Computed values

Formula	Symmetry	Case	Method	Remark	Electron affinity χ [eV]
trigonal RaPbTeO₆(112̄0) slab	P312	d_slab = 5.5 Å	r²SCAN+rVV10	-	5.12
ordered Mg₀.₂₅Cd₀.₅Hg₀.₂₅Te	-	(112̄0) thin film, thickness t ≈ 9 Å	HSE06	-	3.64
monoclinic potassium hexafluoroarsenate(V)	C2/m	(010) surface, d_slab = 7.7 Å	r²SCAN+D4	-	3.32
hexagonal ordered In₀.₅Ga₀.₅Se₀.₅Te₀.₅	P6₃mc	2D sheet, 3 ML	HSE06+D3	doubtful	4.69